DFT results

Compound; Method; Remark; Result
Ir(111) on Li3PO4(110) (lithiophosphate structure); r2SCAN+rVV10 with HSE06 band edges; -; Schottky barrier Φn 4.99 eV
tetragonal CuGaTe2 (110) covered by tetragonal CdSnAs2 (110); HSE06; not checked against measurements; "VBM of CdSnAs2 relative to CuGaTe2 -0.18 eV; CBM of CdSnAs2 relative to CuGaTe2 -1.20 eV"
cubic Co2MnSi (110)/tetragonal BaTiO3 (110); r2SCAN+rVV10; this method failed a lab check: work of separation; work of separation 1.35 J m-2
cubic Cu (100)/orthorhombic Si2N2O (110); r2SCAN+rVV10; this method failed a lab check: work of separation; work of separation 1.93 J m-2